Calculated properties

WO3 (amorphous), reaction W-O + H2S → W-SH + H-O of one molecule with one W-O bond, in the final state of the reaction at W in 5-fold O coordination, cleaving a typical 2.02 Å bond to O that linked 2 W at an angle of 170°
functional: r2SCAN+rVV10
remark: a learned potential made the glass; other bonds change too; its cells are open ones, with large voids; the attacked bond doesn't fully break
interatomic distance from the attacked W center to the leaving-group O: 2.24 Å
distance of the molecule's sulfur atom from the attacked tungsten atom: 2.33 Å
S–H distance (S from the molecule, H the transferred atom): 3.10 Å
distance d(O–H) between the leaving and transferred atoms: 0.97 Å